formula & system & theory & remark & distortion energy of the surface on adsorption [eV] & ΔE$_{def}$ of the adsorbate [eV] & interaction energy between the deformed adsorbate and the deformed surface [eV] & nonlocal correlation contribution to the adsorption energy (dispersion) [eV] \\
\hline
SiMe3(OH) adsorbed on α-cristobalite SiO2(101) with 4.9 single silanols per nm² & coverage 0.61 per nm², intact & r2SCAN+rVV10 & - & 0.28 & 0.03 & -1.24 & -0.22 \\
AlMe3 adsorbed on hydroxylated α-Al2O3(0001), with 5.1 terminal OH and 5.1 bridging OH per nm² & molecularly adsorbed at 0.73 per nm² & r2SCAN+rVV10 & - & 0.42 & 0.33 & -2.22 & -0.36 \\
SiHMe3 adsorbed on Si(100)-(2×1), with one NH2 and one H on each dimer, and every NH2 on the same side of the row & molecularly adsorbed at 0.85 per nm² & r2SCAN+rVV10 & - & 0.01 & 0.01 & -0.40 & -0.25 \\
Ta(NMe2)5 adsorbed on bare monoclinic HfO2(-111) & molecularly adsorbed at 0.76 per nm² & r2SCAN+rVV10 & partly dissociated, with a bond stretched by over 18% & 1.58 & 3.98 & -8.13 & -1.28 \\